{"formula": "orthorhombic Hg2Rb3KO4", "sg": "Amm2", "xc": "PBE+U", "m_e* [m0]": 0.74}